First-principles data

We ran r2SCAN with half a core hole on an O atom (neighbours In at 2.11 Å (which has 5 O), In at 2.20 Å (5 O), In at 2.21 Å (5 O), In at 2.30 Å (4 O); 2.7 Å from the defect) at an O vacancy (charge 0; the missing O was bonded to 4 In; nearest metals In at 1.5 Å, In at 1.9 Å, In at 2.4 Å, In at 2.6 Å and In at 3.7 Å) in amorphous In-Ga-Zn oxide (In:Ga:Zn = 10:1:1) (1 eV broadening, energy scale calibrated to ZnO's measured peak) (remark: not checked against measurements; a learned potential made the glass; includes a lasting rearrangement of the glass) and found that its O K-edge absorption intensity at the top of peak 1 of 4 (as a cross section) is 1.06 Mb, its X-ray absorption cross-section σ at the 2nd of 4 O K-edge peaks is 0.91 Mb, its O K-edge XANES intensity at the top of peak 3 of 4 (as a cross section) is 0.74 Mb and its σ$_{peak}$ (O K-edge, peak 4 of 4) is 0.40 Mb.

When an O atom (neighbours Ga at 1.84 Å (which has 4 O), Ga at 1.88 Å (3 O), In at 2.07 Å (5 O); 2.97 Å from the defect) at an O vacancy (charge 0; the missing O was bonded to 1 In, 1 Ga and 1 Zn; nearest metals Ga at 1.5 Å, Zn at 1.7 Å, In at 2.3 Å, Zn at 3.0 Å and Zn at 3.2 Å) in InGaZnO$_4$ (amorphous, low density, 5.24 g/cm³) (broadened by 1 eV, energy scale aligned to the experimental peak of ZnO) is calculated with LAK with a full core hole on r2SCAN geometries (remark: not checked against measurements; a learned potential made the glass; the structure isn't a minimum in HSE06), the O K-edge absorption intensity at the top of peak 1 of 3 (as a cross section) is 0.94 Mb, the X-ray absorption cross-section σ at the 2nd of 3 O K-edge peaks is 1.01 Mb and the O K-edge XANES intensity at the top of peak 3 of 3 (as a cross section) is 0.43 Mb.

We ran LAK with a full core hole on r2SCAN geometries on the mean spectrum of 64 random O atoms in amorphous InGaZnO_x (In/Ga/Zn molar ratio 1/3/6) (no defects, spectrum broadened by 1 eV and calibrated in energy to the experimental ZnO peak) (remark: not checked against measurements; a learned potential made the glass) and found that its cross-section at the top of the only O K-edge NEXAFS peak is 0.96 Mb.

When an O atom (neighbours Ga at 1.84 Å (which has 4 O), Zn at 1.93 Å (4 O), Zn at 1.96 Å (4 O)) in amorphous InGaZnO_x (In/Ga/Zn molar ratio 1/2/1) (undefected host, quenched structure no. 8, broadening width 1 eV, energies corrected to reproduce the experimental peak in ZnO) is calculated with r2SCAN with half a core hole (remark: not checked against measurements; a learned potential made the glass), the O K-edge absorption intensity at the top of peak 1 of 3 (as a cross section) is 1.05 Mb, the X-ray absorption cross-section σ at the 2nd of 3 O K-edge peaks is 1.06 Mb and the O K-edge XANES intensity at the top of peak 3 of 3 (as a cross section) is 0.51 Mb.

When an O atom (neighbours Ga at 1.87 Å (which has 4 O), Ga at 1.89 Å (4 O), Zn at 1.99 Å (4 O)) in amorphous GaZnO_x (Ga/Zn = 2/1) (undefected host, quenched structure no. 8, broadening width 1 eV, energies corrected to reproduce the experimental peak in ZnO) is calculated with r2SCAN with a full core hole (remark: not checked against measurements; a learned potential made the glass), the O K-edge absorption intensity at the top of peak 1 of 2 (as a cross section) is 1.37 Mb and the X-ray absorption cross-section σ at the 2nd of 2 O K-edge peaks is 0.57 Mb.

When an O atom (neighbours Ga at 1.84 Å (which has 4 O), Ga at 1.87 Å (4 O), Ga at 1.88 Å (5 O); 1.93 Å from the defect) at an O vacancy (charge +2; the missing O was bonded to 3 Ga; nearest metals Ga at 2.0 Å, Ga at 2.1 Å, Ga at 2.7 Å, Ga at 2.9 Å and Ga at 3.3 Å) in amorphous GaZnO_x (Ga/Zn = 5/1) (broadened by 1 eV, energy scale aligned to the experimental peak of ZnO) is calculated with r2SCAN with half a core hole (remark: not checked against measurements; a learned potential made the glass; includes a lasting rearrangement of the glass), the O K-edge absorption intensity at the top of peak 1 of 2 (as a cross section) is 1.33 Mb and the X-ray absorption cross-section σ at the 2nd of 2 O K-edge peaks is 1.42 Mb.

We ran LAK with a full core hole on r2SCAN geometries on an O atom (neighbours Ga at 1.83 Å (which has 4 O), In at 2.06 Å (5 O), In at 2.15 Å (5 O)) in amorphous InGaO_x (In/Ga = 1/2) (undefected host, quenched structure no. 5, broadening width 1 eV, energies corrected to reproduce the experimental peak in ZnO) (remark: not checked against measurements; a learned potential made the glass) and found that its O K-edge absorption intensity at the top of peak 1 of 3 (as a cross section) is 1.20 Mb, its X-ray absorption cross-section σ at the 2nd of 3 O K-edge peaks is 0.84 Mb and its O K-edge XANES intensity at the top of peak 3 of 3 (as a cross section) is 0.42 Mb.

When an O atom (neighbours Ga at 1.88 Å (which has 5 O), Ga at 2.00 Å (5 O), In at 2.17 Å (6 O)) in amorphous InGaZnO_x (In/Ga/Zn molar ratio 3/1/1) (undefected host, quenched structure no. 5, broadening width 1 eV, energies corrected to reproduce the experimental peak in ZnO) is calculated with LAK with a full core hole on r2SCAN geometries (remark: not checked against measurements; a learned potential made the glass), the O K-edge absorption intensity at the top of peak 1 of 2 (as a cross section) is 1.41 Mb and the X-ray absorption cross-section σ at the 2nd of 2 O K-edge peaks is 0.69 Mb.

When an O atom (neighbours Ga at 1.93 Å (which has 4 O), Ga at 1.93 Å (4 O), Zn at 1.99 Å (4 O), Zn at 2.16 Å (4 O); 1.76 Å from the defect) at an O vacancy (charge +2; the missing O was bonded to 1 In, 1 Ga and 2 Zn; nearest metals Ga at 2.0 Å, Zn at 2.1 Å, Zn at 2.5 Å, In at 2.7 Å and Ga at 3.5 Å) in amorphous In-Ga-Zn oxide (In:Ga:Zn = 1:3:2) (1 eV broadening, energy scale calibrated to ZnO's measured peak) is calculated with LAK with a full core hole on r2SCAN geometries (remark: not checked against measurements; a learned potential made the glass; includes a lasting rearrangement of the glass), the O K-edge absorption intensity at the top of peak 1 of 3 (as a cross section) is 1.67 Mb, the X-ray absorption cross-section σ at the 2nd of 3 O K-edge peaks is 0.66 Mb and the O K-edge XANES intensity at the top of peak 3 of 3 (as a cross section) is 0.45 Mb.

When an O atom (neighbours Zn at 1.98 Å (which has 4 O), Zn at 2.04 Å (4 O), In at 2.20 Å (6 O), In at 2.24 Å (5 O)) in amorphous In-Zn oxide (In:Zn = 1:3) (defect-free, quenched sample 6, 1 eV broadening, energy scale calibrated to ZnO's measured peak) is calculated with LAK with a full core hole on r2SCAN geometries (remark: not checked against measurements; a learned potential made the glass), the O K-edge absorption intensity at the top of peak 1 of 3 (as a cross section) is 1.03 Mb, the X-ray absorption cross-section σ at the 2nd of 3 O K-edge peaks is 0.49 Mb and the O K-edge XANES intensity at the top of peak 3 of 3 (as a cross section) is 0.45 Mb.

We ran LAK with a full core hole on r2SCAN geometries on an O atom (of a hydroxyl; neighbours Ga at 1.90 Å (which has 4 O), Zn at 2.19 Å (4 O), Zn at 2.41 Å (4 O); H at 0.991 Å; 0.99 Å from the defect) at interstitial H (charge +1; as a hydroxyl; nearest metals Zn at 2.4 Å, Ga at 2.5 Å, Zn at 2.6 Å, Zn at 2.6 Å and Zn at 2.8 Å) in amorphous Ga-Zn oxide (Ga:Zn = 1:5) (1 eV broadening, energy scale calibrated to ZnO's measured peak) (remark: not checked against measurements; a learned potential made the glass; includes a lasting rearrangement of the glass) and found that its O K-edge absorption intensity at the top of peak 1 of 2 (as a cross section) is 1.14 Mb and its X-ray absorption cross-section σ at the 2nd of 2 O K-edge peaks is 0.40 Mb.

When an O atom (neighbours Ga at 1.78 Å (which has 4 O), Ga at 1.78 Å (4 O)) in amorphous InGaO_x (In/Ga = 1/5) (undefected host, quenched structure no. 6, broadening width 1 eV, energies corrected to reproduce the experimental peak in ZnO) is calculated with r2SCAN with half a core hole (remark: not checked against measurements; a learned potential made the glass), the O K-edge absorption intensity at the top of peak 1 of 3 (as a cross section) is 0.78 Mb, the X-ray absorption cross-section σ at the 2nd of 3 O K-edge peaks is 0.95 Mb and the O K-edge XANES intensity at the top of peak 3 of 3 (as a cross section) is 1.17 Mb.

We ran LAK with a full core hole on r2SCAN geometries on an O atom (neighbours Ga at 1.90 Å (which has 4 O), Ga at 1.97 Å (5 O), Zn at 2.01 Å (4 O), Zn at 2.12 Å (5 O)) in amorphous GaZnO_x (Ga/Zn = 1/1) (quenched structure 2 without defects, reorganized into a lower-energy form, spectrum broadened by 1 eV, energy scale aligned using the measured ZnO peak) (remark: not checked against measurements; a learned potential made the glass) and found that its O K-edge absorption intensity at the top of peak 1 of 3 (as a cross section) is 1.27 Mb, its X-ray absorption cross-section σ at the 2nd of 3 O K-edge peaks is 1.02 Mb and its O K-edge XANES intensity at the top of peak 3 of 3 (as a cross section) is 0.40 Mb.

We ran LAK with a full core hole on r2SCAN geometries on the mean spectrum of 8 random O atoms in amorphous InZnO_x (In/Zn = 1/2) (undefected host, quenched structure no. 2, broadening width 1 eV, energies corrected to reproduce the experimental peak in ZnO) (remark: not checked against measurements; a learned potential made the glass) and found that its O K-edge absorption intensity at the top of peak 1 of 2 (as a cross section) is 0.93 Mb and its X-ray absorption cross-section σ at the 2nd of 2 O K-edge peaks is 0.73 Mb.

We ran r2SCAN with a full core hole on an O atom (neighbours Ga at 1.93 Å (which has 4 O), In at 2.04 Å (4 O), In at 2.20 Å (5 O), In at 2.50 Å (5 O); 2.03 Å from the defect) at an O vacancy (charge +2; the missing O was bonded to 1 In, 1 Ga and 1 Zn; nearest metals Ga at 2.1 Å, Zn at 2.1 Å, In at 2.2 Å, Ga at 3.1 Å and Ga at 3.3 Å) in amorphous InGaZnO_x (In/Ga/Zn molar ratio 3/2/1) (broadened by 1 eV, energy scale aligned to the experimental peak of ZnO) (remark: not checked against measurements; a learned potential made the glass) and found that its O K-edge absorption intensity at the top of peak 1 of 2 (as a cross section) is 1.46 Mb and its X-ray absorption cross-section σ at the 2nd of 2 O K-edge peaks is 0.63 Mb.

When an O atom (neighbours Ga at 1.98 Å (which has 6 O), In at 2.10 Å (6 O), In at 2.14 Å (6 O)) in amorphous In-Ga oxide (In:Ga = 2:1) (defect-free, quenched sample 2, 1 eV broadening, energy scale calibrated to ZnO's measured peak) is calculated with r2SCAN with half a core hole (remark: not checked against measurements; a learned potential made the glass), the O K-edge absorption intensity at the top of peak 1 of 4 (as a cross section) is 0.90 Mb, the X-ray absorption cross-section σ at the 2nd of 4 O K-edge peaks is 1.15 Mb, the O K-edge XANES intensity at the top of peak 3 of 4 (as a cross section) is 0.81 Mb and the σ$_{peak}$ (O K-edge, peak 4 of 4) is 0.46 Mb.

When an O atom (neighbours Zn at 1.91 Å (which has 4 O), Zn at 1.93 Å (4 O), Zn at 1.96 Å (4 O); 3.11 Å from the defect) at an O vacancy (charge +2; the missing O was bonded to 2 In and 2 Zn; nearest metals Zn at 1.8 Å, In at 2.6 Å, Zn at 2.6 Å, In at 2.7 Å and In at 3.4 Å) in amorphous InGaZnO_x (In/Ga/Zn molar ratio 2/1/3) (broadened by 1 eV, energy scale aligned to the experimental peak of ZnO) is calculated with LAK with a full core hole on r2SCAN geometries (remark: not checked against measurements; a learned potential made the glass; includes a lasting rearrangement of the glass), the O K-edge absorption intensity at the top of peak 1 of 3 (as a cross section) is 0.78 Mb, the X-ray absorption cross-section σ at the 2nd of 3 O K-edge peaks is 0.88 Mb and the O K-edge XANES intensity at the top of peak 3 of 3 (as a cross section) is 0.41 Mb.

We ran LAK with a full core hole on r2SCAN geometries on an O atom (neighbours Ga at 1.83 Å (which has 4 O), Ga at 1.85 Å (4 O), Zn at 2.14 Å (4 O); 3.19 Å from the defect) at an O vacancy (charge 0; the missing O was bonded to 1 In and 2 Zn; nearest metals Zn at 1.9 Å, Zn at 2.0 Å, Ga at 2.7 Å, In at 2.7 Å and Zn at 3.5 Å) in amorphous InGaZnO_x (In/Ga/Zn molar ratio 1/1/2) (broadened by 1 eV, energy scale aligned to the experimental peak of ZnO) (remark: not checked against measurements; a learned potential made the glass) and found that its O K-edge absorption intensity at the top of peak 1 of 3 (as a cross section) is 1.19 Mb, its X-ray absorption cross-section σ at the 2nd of 3 O K-edge peaks is 0.60 Mb and its O K-edge XANES intensity at the top of peak 3 of 3 (as a cross section) is 0.46 Mb.

We ran r2SCAN with a full core hole on an O atom (neighbours Zn at 1.93 Å (which has 5 O), In at 2.12 Å (5 O), In at 2.14 Å (6 O), In at 2.36 Å (6 O)) in amorphous InGaZnO_x (In/Ga/Zn molar ratio 3/1/2) (undefected host, quenched structure no. 7, broadening width 1 eV, energies corrected to reproduce the experimental peak in ZnO) (remark: not checked against measurements; a learned potential made the glass) and found that its O K-edge absorption intensity at the top of peak 1 of 3 (as a cross section) is 1.00 Mb, its X-ray absorption cross-section σ at the 2nd of 3 O K-edge peaks is 0.68 Mb and its O K-edge XANES intensity at the top of peak 3 of 3 (as a cross section) is 0.84 Mb.

When an O atom (neighbours Ga at 1.85 Å (which has 4 O), Ga at 1.86 Å (4 O), In at 2.13 Å (5 O); 3.92 Å from the defect) at an O vacancy (charge 0; the missing O was bonded to 1 In and 3 Ga; nearest metals In at 1.8 Å, Ga at 2.0 Å, Ga at 2.3 Å, Ga at 2.3 Å and Zn at 3.5 Å) in amorphous InGaZnO_x (In/Ga/Zn molar ratio 2/3/1) (broadened by 1 eV, energy scale aligned to the experimental peak of ZnO) is calculated with LAK with a full core hole on r2SCAN geometries (remark: not checked against measurements; a learned potential made the glass), the O K-edge absorption intensity at the top of peak 1 of 2 (as a cross section) is 1.04 Mb and the X-ray absorption cross-section σ at the 2nd of 2 O K-edge peaks is 1.16 Mb.

We ran LAK with a full core hole on r2SCAN geometries on an O atom (neighbours Ga at 1.86 Å (which has 4 O), Zn at 2.02 Å (4 O), In at 2.24 Å (5 O), In at 2.43 Å (6 O); 2.14 Å from the defect) at an O vacancy (charge +2; the missing O was bonded to 2 In and 1 Ga; nearest metals In at 2.0 Å, Ga at 2.1 Å, In at 2.7 Å, Zn at 3.1 Å and Ga at 3.1 Å) in amorphous InGaZnO_x (In/Ga/Zn molar ratio 4/1/1) (broadened by 1 eV, energy scale aligned to the experimental peak of ZnO) (remark: not checked against measurements; a learned potential made the glass) and found that its O K-edge absorption intensity at the top of peak 1 of 4 (as a cross section) is 0.92 Mb, its X-ray absorption cross-section σ at the 2nd of 4 O K-edge peaks is 0.91 Mb, its O K-edge XANES intensity at the top of peak 3 of 4 (as a cross section) is 0.79 Mb and its σ$_{peak}$ (O K-edge, peak 4 of 4) is 0.37 Mb.

When an O atom (neighbours Zn at 1.96 Å (which has 4 O), In at 2.11 Å (5 O), In at 2.17 Å (4 O), In at 2.37 Å (6 O); 2.52 Å from the defect) at an O vacancy (charge +2; the missing O was bonded to 4 In; nearest metals In at 2.2 Å, In at 2.3 Å, In at 2.4 Å, In at 2.8 Å and Zn at 3.2 Å) in amorphous In-Zn oxide (In:Zn = 1:1) (1 eV broadening, energy scale calibrated to ZnO's measured peak) is calculated with r2SCAN with half a core hole (remark: not checked against measurements; a learned potential made the glass), the O K-edge absorption intensity at the top of peak 1 of 3 (as a cross section) is 1.13 Mb, the X-ray absorption cross-section σ at the 2nd of 3 O K-edge peaks is 0.92 Mb and the O K-edge XANES intensity at the top of peak 3 of 3 (as a cross section) is 0.64 Mb.

When an O atom (neighbours Ga at 1.80 Å (which has 4 O), Ga at 1.81 Å (4 O)) in amorphous InGaZnO_x (In/Ga/Zn molar ratio 1/4/1) (quenched structure 4 without defects, reorganized into a lower-energy form, spectrum broadened by 1 eV, energy scale aligned using the measured ZnO peak) is calculated with r2SCAN with half a core hole (remark: not checked against measurements; a learned potential made the glass), the O K-edge absorption intensity at the top of peak 1 of 2 (as a cross section) is 1.17 Mb and the X-ray absorption cross-section σ at the 2nd of 2 O K-edge peaks is 0.91 Mb.

When an O atom (of a hydroxyl; neighbours Zn at 1.99 Å (which has 4 O), Zn at 2.04 Å (4 O), Zn at 2.07 Å (5 O); H at 0.999 Å; 1.0 Å from the defect) at interstitial H (charge +1; as a hydroxyl; nearest metals Zn at 2.3 Å, Zn at 2.4 Å, Zn at 2.6 Å, Zn at 2.7 Å and Zn at 2.8 Å) in amorphous InZnO_x (In/Zn = 1/5) (broadened by 1 eV, energy scale aligned to the experimental peak of ZnO) is calculated with r2SCAN with half a core hole (remark: not checked against measurements; a learned potential made the glass; includes a lasting rearrangement of the glass), the O K-edge absorption intensity at the top of peak 1 of 3 (as a cross section) is 0.85 Mb, the X-ray absorption cross-section σ at the 2nd of 3 O K-edge peaks is 0.81 Mb and the O K-edge XANES intensity at the top of peak 3 of 3 (as a cross section) is 1.19 Mb.